Fe2Rh4Pt3 [P-1] by r²SCAN → volume per atom 14.1 Å^3/atom
Mn2Rh9Ir [P4/mmm] by r²SCAN → volume per atom 13.8 Å^3/atom
cubic MnScZn$_{4}$ [No. 216] by r²SCAN → volume per atom 15.3 Å^3/atom
BaVO3(IO3) [P1] by r²SCAN → volume per atom 15.9 Å^3/atom